Simulation summary

We ran DFT-r2SCAN on Cs2AgAuH6 (I4/mmm) and found that its average Bader charge of Cs is 0.82 e, its average Bader charge of Ag is 0.05 e, its average Bader charge of Au is 0.05 e and its average Bader charge of H is -0.29 e. We ran DFT-r2SCAN on monoclinic MoGeAs (C2/m, #12) and found that its average Bader charge of Mo is 0.57 e, its average Bader charge of Ge is -0.27 e and its average Bader charge of As is -0.30 e. When orthorhombic Sr2IrCuAl4 (Amm2, #38) is calculated with DFT-r2SCAN, the average Bader charge of Sr is 1.33 e, the average Bader charge of Ir is -4.20 e, the average Bader charge of Cu is -2.37 e and the average Bader charge of Al is 0.98 e. We ran DFT-r2SCAN on tetragonal Ca3Sn2 (P43212, #96) and found that its average Bader charge of Ca is 1.32 e and its average Bader charge of Sn is -1.97 e.